Simulation summary

ZrNb5N6 [R32], +4.5% (10-10) biaxial strain by PET-MAD-S 1.6 (machine-learned potential) → strain-induced change in total energy 74.39 meV atom⁻¹, direction-averaged in-plane stress σip (positive for tension) 24.28 GPa
corundum-type indium sesquioxide, +3% (0001) biaxial strain, out-of-plane dimension fixed by CHGNet 0.3.0 (machine-learned potential) → strain-induced change in total energy 22.97 meV atom⁻¹, direction-averaged in-plane stress σip (positive for tension) 8.992 GPa
rock-salt HfC [Fm-3m], +2% uniaxial strain along [001] by PET-MAD-S 1.6 (machine-learned potential) → strain-induced change in total energy 6.921 meV atom⁻¹, uniaxial stress σ (positive in tension) 8.532 GPa
LuNbO4 [P2/c], -0.75% biaxial strain in the (001) plane by PBEsol → strain-induced change in total energy 1.399 meV atom⁻¹, direction-averaged in-plane stress σip (positive for tension) -2.195 GPa
WV3O8 [Pmmm], [010]–[001] shear strain: +4.5% by PET-OMat-S (machine-learned potential) (remark: doubtful: it relaxed to a cell whose proportions differ from the given one's by over 8%) → strain-induced change in total energy 3.502 meV atom⁻¹, σ_shear 2.267 GPa
B1 silver monochloride, -3% (111) biaxial strain, out-of-plane dimension fixed by PBE+D3(BJ) → strain-induced change in total energy 12.52 meV atom⁻¹, direction-averaged in-plane stress σip (positive for tension) -3.438 GPa
WSnO4 [Pnna], +2% (100) biaxial strain, out-of-plane dimension fixed by PET-OMAD-S (machine-learned potential) → strain-induced change in total energy 5.914 meV atom⁻¹, direction-averaged in-plane stress σip (positive for tension) 3.375 GPa
CoNi2 [P-3m1], [1-100]–[0001] shear strain: +4.5% by MEAM (force field) → strain-induced change in total energy 5.404 meV atom⁻¹, σ_shear 3.449 GPa
L11 PtCu [R-3m], -1% biaxial strain in the (0001) plane by MEAM (force field) (remark: doubtful: it relaxed to a cell whose proportions differ from the given one's by over 8%) → strain-induced change in total energy 2.948 meV atom⁻¹, direction-averaged in-plane stress σip (positive for tension) -3.517 GPa
Cd2TeSe [P-4m2], -3.6% biaxial strain in the (110) plane, other dimensions held by Stillinger-Weber (force field) → strain-induced change in total energy 28.54 meV atom⁻¹, direction-averaged in-plane stress σip (positive for tension) -4.410 GPa
CdZrCSe [P3m1], uniaxial ε_[0001] = +2%, ε⊥ = 0 by PBE+D2 → strain-induced change in total energy 1.756 meV atom⁻¹, uniaxial stress σ (positive in tension) 1.218 GPa
Ge3Si3N8 [P-6], +0.75% biaxial strain in the (0001) plane by PBE → strain-induced change in total energy 1.738 meV atom⁻¹, direction-averaged in-plane stress σip (positive for tension) 3.361 GPa
1T-hafnium(IV) sulfide [P-3m1], +3% (0001) biaxial strain by PBE+D3(BJ) → strain-induced change in total energy 18.99 meV atom⁻¹, direction-averaged in-plane stress σip (positive for tension) 4.582 GPa
Ge3Si [Cm], -3% (001) biaxial strain by Tersoff (force field) → strain-induced change in total energy 22.18 meV atom⁻¹, direction-averaged in-plane stress σip (positive for tension) -5.577 GPa
SrPbTi2O6 [P4/mmm], -0.75% (001) biaxial strain by PBE → strain-induced change in total energy 1.557 meV atom⁻¹, direction-averaged in-plane stress σip (positive for tension) -2.569 GPa
palladium thiophosphate (Pd3P2S8) [P-3m1], -1% (0001) biaxial strain by PET-OMat-S+D3(BJ) (machine-learned potential) → strain-induced change in total energy 0.419 meV atom⁻¹, direction-averaged in-plane stress σip (positive for tension) -0.325 GPa